Simulation summary

Formula & Space group & System & Theory & Remark & Surface formation energy [J/m2] \\
\hline
Sn$_2$YZn$_2$ & Cmcm & (001) face, 6.5 Å thick & PET-OMat-S (machine-learned potential) & - & 0.80 \\
BeTl2SiTe4 & I-42m & (100) surface, 4.2 Å film & r2SCAN+SOC & doubtful: it includes the strain energy of another functional's geometry & 0.23 \\
SrNiAl2 & R-3m & (11-20) surface, 10.4 Å film & HSE06 hybrid DFT & doubtful: it includes the strain energy of another functional's geometry & 1.09 \\
Al$_2$GeMgN$_4$ & I$\bar{4}$2m & (100) face, 4.5 Å thick & r2SCAN meta-GGA & - & 3.72 \\
In2GaSb3 & Imm2 & (010) surface, 13.5 Å film & DFT-LDA & doubtful: it includes the strain energy of another functional's geometry & 0.57 \\
Al$_2$Cu$_2$Pt & P3m1 & (11$\bar{2}$0) face, 8.1 Å thick & r2SCAN-L & doubtful: it includes the strain energy of another functional's geometry & 1.31 \\
Au$_4$Ni & I4/m & (101) face, 10.0 Å thick & r2SCAN meta-GGA & - & 1.33 \\
La$_2$Pd$_6$Zn & P$\bar{3}$m1 & (10$\bar{1}$0) face, 9.9 Å thick & BEEF-vdW & doubtful: it includes the strain energy of another functional's geometry & 1.27 \\
Ga$_3$InN$_2$Sb$_2$ & R3m & (11$\bar{2}$0) face, 7.6 Å thick & HSE06 hybrid DFT & doubtful: it includes the strain energy of another functional's geometry & -0.04 \\
CoFe & Pm$\bar{3}$m & (110) face, 7.9 Å thick & TM & doubtful: it includes the strain energy of another functional's geometry & 2.99 \\
As$_2$CdGeRb & P$\bar{1}$ & (001) face, 12.2 Å thick & r2SCAN meta-GGA & - & 0.55 \\
CoRhSe$_4$Ti & Cm & (010) face, 3.5 Å thick & MACE-MPA-0 (machine-learned potential) & - & 0.31 \\
AlNNiO & P4/nmm & (100) face, 5.3 Å thick & DFT (PBEsol) & - & 0.93 \\
Ir2CoAl & P3m1 & (11-20) surface, 8.1 Å film & DFT (PBEsol) & - & 2.61 \\
BaInPt$_2$Sn & P2$_1$/m & (010) face, 9.3 Å thick & SCAN+rVV10 & doubtful: it includes the strain energy of another functional's geometry & 0.97 \\
GeRh$_2$Zn & P4/mmm & (110) face, 6.4 Å thick & SevenNet-l3i5 (machine-learned potential) & - & 0.96 \\